{"formula": "C16H16CuN2S4", "sg": "P21/c", "xc": "r2SCAN+rVV10", "μ0M [T]": 0.027}
{"formula": "KFeGaF6", "sg": "C2/c", "xc": "r2SCAN+U", "number of electrons in occupied 3p states per K atom": 6.0, "centroid of the occupied K 3p PDOS (E_VBM = 0) [eV]": -12.41, "number of electrons in occupied 3d states per Fe atom": 6.1, "centroid of the occupied Fe 3d PDOS (E_VBM = 0) [eV]": -3.29, "number of electrons in occupied 4s states per Ga atom": 0.4, "centroid of the occupied Ga 4s PDOS (E_VBM = 0) [eV]": -8.24}
{"formula": "MgTaF6", "sg": "P-1", "xc": "r²SCAN", "conduction-band density-of-states effective mass [m_0]": 21, "Nc at 300 K [cm^-3]": 2.4e+21, "gap to the next-higher conduction band in the same spin channel [eV]": 0.00, "energy offset to the CBM of the other spin channel [eV]": 0.37, "mh [m_0]": 20, "m*_DOS,h [m_0]": 10}
{"formula": "Sr3MgIr2O9", "sg": "P-3m1", "xc": "r²SCAN", "ωp [eV]": 1.91, "root mean square (RMS) electron velocity on the Fermi surface [×10⁵ m/s]": 3.35, "interconnect figure of merit ρλ [×10⁻¹⁶ Ω m²]": 45.4, "minimum plasma frequency [eV]": 0.15, "maximum plasma frequency [eV]": 2.34, "ρλ product along the best axis [×10⁻¹⁶ Ω m²]": 30.3}
{"formula": "Gd3Pt4", "sg": "R-3", "xc": "r²SCAN", "magnetic moment [μB per atom]": 3.06}
{"formula": "Al2CrO5", "sg": "C2/c", "xc": "r2SCAN+U", "μ0M [T]": 0.32}
{"formula": "CuAl2Se4", "sg": "I-42m", "xc": "r²SCAN", "N(EF) [per eV per atom]": 0.59}
{"formula": "Cs2KTl3Br6", "sg": "C2/m", "xc": "HSE", "calculated min. direct gap [eV]": 4.25, "calculated energy gap including spin-orbit interaction [eV]": 3.87, "calculated SOC-corrected minimum direct gap [eV]": 3.97}